Simulation summary

Ni2CoRu (11-20) in R-3m, #166, 3.8-Å-thick slab by GGA-PBEsol -> nearest-neighbor distance averaged over all atoms 2.343 Å, z_max − z_min of the slab's atomic positions 2.413 Å, closest atom–atom distance 2.203 Å
Al5Mo in P6_322, #182, point defect Mn_Mo, sublattice concentration 1/6 by HSE -> average DOS within approximately ±0.4 eV of the Fermi level 0.171 states/eV per atom
Cu3Au-type Ir3Nb, point defect Pb_Ir, sublattice concentration 1/24 by OFR2 -> average DOS within approximately ±0.4 eV of the Fermi level 0.430 states/eV per atom
CdI2 in R-3m, #166, nanosheet, 4-layer-thick film by r2SCAN+D3(BJ) -> calculated electronic band gap 2.79 eV [experiment: bulk CdI2 (phase not stated): band gap = 3.1 eV (bulk)]
La2STe2 (100) in Cmc2_1, #36, 9.0-Å-thick slab by vdW-DF3-opt1 -> VBM depth below vacuum 4.66 eV
V2Ba2O7 (110) in C2/m, #12, 18.5-Å-thick slab by r2SCAN+rVV10 (remark: doubtful: the cells may differ in a second way, such as a distortion that only some of them made, so their differences needn't come from the stated change) -> surface formation energy 0.50 J m-2
CaAl2Si2-type Mg2BaAs2 (11-20), 6.7-Å-thick slab by HSE12s+SOC -> calculated electronic band gap 1.21 eV
Rb4K2AsBi in P3m1, #156 by r²SCAN -> mean atomic volume 45.8 Å^3/atom
GaCuBeSe3 in Cm, #8 by PET-OMAD-S+D3(BJ) (machine-learned potential) -> bulk modulus 76 GPa
Ba3MoO6 in P21/c, Cs substituting for Ba (6-fold site), 1 in 12 by HSE -> mean distance between the dopant and its 6 nearest neighbours 2.962 Å, relative change in volume per atom 0.667 %
La3PdPtGe4 in Cm by r²SCAN -> avg. distance from Pt to its 3 NNs 2.473 Å, avg. distance from Pd to its 3 NNs 2.474 Å
ZrTiZnGa in I-4m2, Li substituting for Ga, 12.5% Li by r²SCAN -> cell parameter a 4.206 Å, unit-cell parameter c 7.663 Å, mean distance between the dopant and its 12 nearest neighbours 2.889 Å, relative change in volume per atom 0.209 %